Simulation summary

At the ωB97X-D3(BJ) level, the gas-phase abstraction Ru(chd)(CO)3 + OH → Ru(cyclo[CH2CHCHCHCHCH])(CO)3 + H2O (chd: 1,3-cyclohexadiene) shows a molar reaction entropy ΔrS at T = 298 K and p = 1 bar of 26.8 J/(mol K) and a ΔZPE of reaction of -3.8 kJ/mol.
According to ωB97X-D3(BJ), the protolytic elimination of HCl from IrCl3 + CH3OH to form Ir(CH3O)Cl2 in the gas phase (remark: a ground state's spin is unsure) has a molar reaction entropy ΔrS at T = 298 K and p = 1 bar of -25.9 J/(mol K) and a ΔZPE of reaction of -9.4 kJ/mol.